Computed values

1. an O vacancy in amorphous In-W oxide (In:W = 14:1), 18 sampled sites that can trap electrons, Fermi level at the conduction band minimum: HSE06 hybrid DFT (remark: a learned potential made the glass; not checked against measurements; single trapped electrons weren't searched, and may be lower in hybrids) percentage of sites whose stable charge state is +2 83 %, percentage of sites whose stable charge state is 0 17 %